First-principles data

PBEsol on HSE06 geometries gives the vacancy–Sr complex ($\mathrm{v_{O}}$–$\mathrm{Sr_{Hf}}$) in ZrHfO$_4$ (Pc) (polar orthorhombic phase, Hf and Zr in alternate (001) planes, charge +1, spin 1/2, on the O site with 2 Hf and 1 Zr at a mean 2.11 Å, about C1 symmetry, nucleus: Hf with 8 O at 2.05 to 2.83 Å, 2.83 Å from the atom with the most spin) (remark: this charge is never the stable one; the isotropic part lacks core polarization) an A$_{iso}$(¹⁷⁷Hf) of -7.43 MHz and a dipolar ¹⁷⁷Hf hyperfine coupling constant T (A∥ = a$_{iso}$ + 2T) of -0.30 MHz. HSE06 hybrid DFT predicts that the Lu–F complex ($\mathrm{Lu_{Hf}}$–$\mathrm{F_{O}}$) in monoclinic HfO$_2$ (P2$_1$/c) (charge +1, spin 1/2, on the O site with 3 Hf at a mean 2.08 Å, about C1 symmetry, nucleus: Hf with 7 O at 2.04 to 2.24 Å, 2.15 Å from the atom with the most spin) (remark: the isotropic part lacks core polarization) has an A$_{iso}$(¹⁷⁷Hf) of -16.9 MHz and a dipolar ¹⁷⁷Hf hyperfine coupling constant T (A∥ = a$_{iso}$ + 2T) of -0.74 MHz. DD-PBE0 on HSE06 geometries predicts that the Hf–C complex ($\mathrm{Hf_{Si}}$–$\mathrm{C_{Si}}$) in β-Si$_3$N$_4$ (charge -3, spin 1/2, about C1 symmetry, nucleus: Hf with 5 N at 2.03 to 2.32 Å, part of the defect, 3.17 Å from the atom with the most spin) (remark: the isotropic part lacks core polarization) has an A$_{iso}$(¹⁷⁷Hf) of -2.30 MHz and a dipolar ¹⁷⁷Hf hyperfine coupling constant T (A∥ = a$_{iso}$ + 2T) of 6.17 MHz. HSE06 hybrid DFT predicts that F on O's site next to Si on Hf's site in HfSiO4 (I41/amd) (charge +2, spin 1/2, about C1 symmetry, nucleus: Hf with 8 O at 2.05 to 2.56 Å, 2.15 Å from the atom with the most spin) (remark: the isotropic part lacks core polarization) has an A$_{iso}$(¹⁷⁷Hf) of -15.9 MHz and a dipolar ¹⁷⁷Hf hyperfine coupling constant T (A∥ = a$_{iso}$ + 2T) of 0.49 MHz.